Computed values

When the unimolecular decomposition of NCl2Br(g) to NClBr(g) and Cl(g) is calculated with PBE0-D3(BJ)//ωB97X-D3(BJ) (remark: not checked against measurements), the bond dissociation energy at 0 K is 1.43 eV. We ran ωB97M-V//ωB97X-D3(BJ) on the gas-phase dissociation GeF4(py) → GeF3(py) + F (py: pyridine) (remark: not checked against measurements) and found that its bond dissociation energy at 0 K is 5.33 eV. We ran B2GP-PLYP-D3(BJ)//ωB97X-D3(BJ) on the gas-phase dissociation RhCp(CO)(PMe3) → Rh(CO)(PMe3) + Cp (remark: not checked against measurements) and found that its bond dissociation energy at 0 K is 4.09 eV. When the gas-phase dissociation CH3C≡CH → CH3CC + H (parent molecule: propyne) is calculated with ωB97M-V//ωB97X-D3(BJ) (remark: not checked against measurements), the bond dissociation energy at 0 K is 5.83 eV. We ran PBE0-D3(BJ)//ωB97X-D3(BJ) on the gas-phase dissociation SiMe2(NHtBu) → SiMe(NHtBu) + CH3 (remark: not checked against measurements) and found that its bond dissociation energy at 0 K is 2.14 eV. We ran B2GP-PLYP-D3(BJ)//ωB97X-D3(BJ) on the gas-phase dissociation LaCl2(NEtMe) → LaCl2 + NEtMe (remark: not checked against measurements) and found that its bond dissociation energy at 0 K is 3.80 eV. When the gas-phase dissociation TeEtCl → TeEt + Cl is calculated with PBE0-D3(BJ)//ωB97X-D3(BJ) (remark: not checked against measurements), the bond dissociation energy at 0 K is 2.70 eV. When the gas-phase dissociation InCpMe2 → InCpMe + CH3 is calculated with r²SCAN-D4//ωB97X-D3(BJ) (remark: not checked against measurements), the bond dissociation energy at 0 K is 2.22 eV. When gas-phase TiCl(OH) fragmentation yielding TiCl and OH is calculated with PBE0-D3(BJ)//ωB97X-D3(BJ) (remark: not checked against measurements), the bond dissociation energy at 0 K is 5.11 eV. We ran CCSD(T)//ωB97X-D3(BJ) on gas-phase BH(AsH3) fragmentation yielding BH and AsH3 (remark: not checked against measurements; a ground state's spin is unsure; a species has a lower, rearranged form; the neutral has a lower form) and found that its bond dissociation energy at 0 K is 0.18 eV. We ran B2GP-PLYP-D3(BJ)//ωB97X-D3(BJ) on the gas-phase dissociation BH2(NEt2) → BH(NEt2) + H (remark: not checked against measurements) and found that its bond dissociation energy at 0 K is 4.45 eV. When gas-phase ReO3(OH) fragmentation yielding ReO3 and OH is calculated with ωB97M-V//ωB97X-D3(BJ) (remark: not checked against measurements), the bond dissociation energy at 0 K is 4.50 eV. We ran r²SCAN-D4//ωB97X-D3(BJ) on the gas-phase dissociation C3F8 → i-C3F7 + F (parent molecule: octafluoropropane) (remark: not checked against measurements) and found that its bond dissociation energy at 0 K is 4.83 eV. When the gas-phase dissociation MgCl(OtBu) → Mg(OtBu) + Cl is calculated with ωB97M-V//ωB97X-D3(BJ) (remark: not checked against measurements), the bond dissociation energy at 0 K is 4.88 eV. When gas-phase SiH2(OH)2 fragmentation yielding SiH2(OH) and OH is calculated with ωB97M-V//ωB97X-D3(BJ) (remark: not checked against measurements), the bond dissociation energy at 0 K is 5.62 eV. We ran r²SCAN-D4//ωB97X-D3(BJ) on the dissociation of gaseous Co(SiH3) into Co and SiH3 (remark: not checked against measurements) and found that its bond dissociation energy at 0 K is 2.40 eV. We ran CCSD(T)//ωB97X-D3(BJ) on the gas-phase dissociation ScMe → Sc + CH3 (remark: not checked against measurements) and found that its bond dissociation energy at 0 K is 2.35 eV. We ran ωB97M-V//ωB97X-D3(BJ) on the gas-phase dissociation LaHEt2 → LaEt2 + H (remark: not checked against measurements) and found that its bond dissociation energy at 0 K is 3.11 eV. We ran B2GP-PLYP-D3(BJ)//ωB97X-D3(BJ) on the unimolecular decomposition of InCl(AsH3)(g) to In(AsH3)(g) and Cl(g) (remark: not checked against measurements) and found that its bond dissociation energy at 0 K is 4.49 eV. We ran CCSD(T)//ωB97X-D3(BJ) on the unimolecular decomposition of PdOCl(g) to PdCl(g) and O(g) (remark: not checked against measurements) and found that its bond dissociation energy at 0 K is 2.57 eV. When the gas-phase dissociation BH(CO) → BH + CO is calculated with B2GP-PLYP-D3(BJ)//ωB97X-D3(BJ) (remark: not checked against measurements), the bond dissociation energy at 0 K is 2.00 eV. When the unimolecular decomposition of AlH2(NH2)(g) to AlH(NH2)(g) and H(g) is calculated with B2GP-PLYP-D3(BJ)//ωB97X-D3(BJ) (remark: not checked against measurements), the bond dissociation energy at 0 K is 3.57 eV. We ran ωB97M-V//ωB97X-D3(BJ) on the unimolecular decomposition of YCl3(C2H4)(g) to YCl2(C2H4)(g) and Cl(g) (remark: not checked against measurements) and found that its bond dissociation energy at 0 K is 4.85 eV. When the unimolecular decomposition of SiClI3(g) to SiI3(g) and Cl(g) is calculated with r²SCAN-D4//ωB97X-D3(BJ) (remark: not checked against measurements), the bond dissociation energy at 0 K is 4.14 eV. When the gas-phase dissociation Nb(OMe) → Nb + OCH3 is calculated with PBE0-D3(BJ)//ωB97X-D3(BJ) (remark: not checked against measurements), the bond dissociation energy at 0 K is 4.03 eV. We ran CCSD(T)//ωB97X-D3(BJ) on the gas-phase dissociation SiMe2(nBu) → SiMe(nBu) + CH3 (remark: not checked against measurements) and found that its bond dissociation energy at 0 K is 2.68 eV. We ran B2GP-PLYP-D3(BJ)//ωB97X-D3(BJ) on the gas-phase dissociation HfMe(NMe2)2 → HfMe(NMe2) + NMe2 (remark: not checked against measurements; the spin-orbit correction may lower a closed shell slightly too much) and found that its bond dissociation energy at 0 K is 3.91 eV. When the gas-phase dissociation Fe(C2Me2)(CO)3 → Fe(CO)3 + MeC≡CMe (C2Me2: 2-butyne) is calculated with r²SCAN-D4//ωB97X-D3(BJ) (remark: not checked against measurements; the double hybrid and the other functionals disagree), the bond dissociation energy at 0 K is 2.11 eV. We ran ωB97M-V//ωB97X-D3(BJ) on the unimolecular decomposition of WO2I2(g) to WO2I(g) and I(g) (remark: not checked against measurements) and found that its bond dissociation energy at 0 K is 3.06 eV. We ran ωB97M-V//ωB97X-D3(BJ) on gas-phase Fe(OAc)2 fragmentation yielding Fe(OAc) and OAc (remark: not checked against measurements; a ground state's spin is unsure) and found that its bond dissociation energy at 0 K is 5.08 eV. We ran CCSD(T)//ωB97X-D3(BJ) on the unimolecular decomposition of SnClI2(g) to SnClI(g) and I(g) (remark: not checked against measurements) and found that its bond dissociation energy at 0 K is 0.83 eV. When the gas-phase dissociation Hf(OiPr)2 → Hf(OiPr) + OiPr is calculated with B2GP-PLYP-D3(BJ)//ωB97X-D3(BJ) (remark: not checked against measurements), the bond dissociation energy at 0 K is 5.40 eV.